Computed values

Crystal & Symmetry & System & Method & Remark & Reduction in lattice thermal conductivity at 300 K [%] & Increase in inverse thermal conductivity at 300 K [m K/kW] \\
\hline
diamond cubic Si & Fd-3m & Co on Si's site, charge +1, no free-carrier scattering, 1e20 defects/cm³ & HSE06 (partly with r2SCAN force constants) + T-matrix and Boltzmann transport & the same calculation in r2SCAN missed its lab check on dopants that give free carriers; from a small supercell, whose images affect the defect strongly & 46 & 4.8 \\